In2AlNAs2 in I-4m2 was studied in GGA-PBEsol, where its elastic stiffness c44 equals 42.43 GPa, its Poisson's ratio (Voigt–Reuss–Hill average) equals 0.314, its HV (empirical estimate) equals 5.085 GPa, its polycrystalline longitudinal elastic wave velocity vl equals 4.804 km s⁻¹, its shear sound speed (polycrystalline) equals 2.504 km s⁻¹ and its θD^el equals 299.2 K.

ZnIn₂Se₄ in I-4 was studied in GGA-PBEsol, where its elastic stiffness c44 equals 25.33 GPa, its Poisson's ratio (Voigt–Reuss–Hill average) equals 0.267, its polycrystalline longitudinal elastic wave velocity vl equals 3.300 km s⁻¹, its shear sound speed (polycrystalline) equals 1.860 km s⁻¹ and its θD^el equals 206.6 K.